- P<sub>2</sub>Ru<sub>2</sub>Th (Pnma), Mössbauer signal from 99Ru nuclei: DFT (r2SCAN) site-averaged isomer shift δ<sub>IS</sub> (rel. to Ru metal) -0.42 mm/s
- B<sub>2</sub>CuRu<sub>5</sub>Ta<sub>2</sub> (P4/mbm), Mössbauer signal from 99Ru nuclei: DFT (r2SCAN) site-averaged isomer shift δ<sub>IS</sub> (rel. to Ru metal) -0.17 mm/s
- Y6Ru5In (Cmmm), 99Ru Mössbauer spectrum: DFT (r2SCAN) site-averaged isomer shift δ<sub>IS</sub> (rel. to Ru metal) -0.18 mm/s
- La4MgRu2 (P1), 99Ru Mössbauer spectrum: DFT (r2SCAN) site-averaged isomer shift δ<sub>IS</sub> (rel. to Ru metal) 0.04 mm/s